At the SevenNet-0 (machine-learned potential) level, TiPbLa₂O₆ (R3̄) shows a K_0 of 97 GPa.
According to LDA, Tl₂Te₅ (I4/m) has a K_0 of 23 GPa.